First-principles data

We ran HSE on In incorporated on the Ga sublattice in alpha-GaN (neutral) and found that its separation between the indium atom and each of its 3 nearest nitrogen atoms is 2.09 angstrom, its force constant k of the In–N stretch (3 nearest N atoms) is 10.4 eV/Å², its 4th shortest In–N interatomic distance is 2.11 angstrom and its k_stretch(In–N) for the 4th nearest N is 9.5 eV/Å².

We ran r²SCAN on In incorporated on the B sublattice in c-BN (neutral) and found that its separation between the indium atom and each of its 4 nearest nitrogen atoms is 1.92 angstrom and its force constant k of the In–N stretch (4 nearest N atoms) is 26.1 eV/Å².